Calculated properties

Σ3 (111)[1-10] symmetric tilt grain boundary in bcc Mo, pulled along its normal at 0 K with the lateral lattice held, 30-site bicrystal 4.5 Å across at its narrowest with boundaries 14 Å apart, 520 eV cutoff, strain counted from the clean bicrystal's length
functional: DFT (r2SCAN)
remark: not fully relaxed
max. cavity radius r_max (to nearest nucleus, ε = 24%): 3.1 Å
largest lateral slip between neighbouring atoms (at 24% strain): 0.3 Å